DFT results

Crystal  Symmetry  System  Method  Remark  Result
PtPdGeSi  Pmn2_1  neutral Pt-on-Ge antisite, supercell of 32 atoms  PBEsol  -  mean outward shift of the defect site's first shell of neighbours 0.045 Å; largest shift of a host atom 0.295 Å
Si3GeO8  C2  -  PBE  -  energy of mixing from SiO2 and GeO2 in the P41212 structure 7.305 meV/atom
Ge3Si  P-4m2  neutral missing Ge atom (next to 2 Ge and 2 Si), Ge-rich case, periodic cell with 32 atoms  r2SCAN  doubtful: it includes the strain energy of another functional's geometry  formation energy 3.80 eV
Ga3PSb2  Imm2  (010) surface, slab thickness = 6.3 Å  PBE  -  surface energy 0.51 J/m2
W2Mo2S7Te  P3m1  As substituting for S (site 5 of 7), 1 in 21  r2SCAN  doubtful: it includes the strain energy of another functional's geometry  substitution energy 2.02 eV
Zr3N2  R-3c  -  PBE  -  density of states within about 0.4 eV of the Fermi level 0.465 states/eV per atom
GaAl3SbAs3  Amm2  -  optB88-vdW  doubtful: it includes the strain energy of another functional's geometry  energy of mixing from GaAl3As4 and GaAl3Sb4 in the Amm2 structure 37.77 meV/atom
SnO  -  In substituting for Sn in a sheet, 25% In  PBEsol  -  height between the outermost atoms 2.317 Å; mean distance from the doped site to its 4 nearest neighbours 2.215 Å; change in area per atom 2.387 %
tetragonal scheelite bismuth vanadate  I4_1/a  (001) surface, slab thickness = 11.6 Å  LDA+U  -  ionization energy 7.21 eV
Zr3Ge3N8  C2  -  PBEsol  -  mean electron effective mass 0.74 m_e
IrPtGe2  Pmn21  (100) surface, 3.7 Å film  r2SCAN  -  density of states within about 0.4 eV of the Fermi level 0.628 states/eV per atom
Si4H  -  ultrathin sheet  PBEsol  -  ionization energy 4.73 eV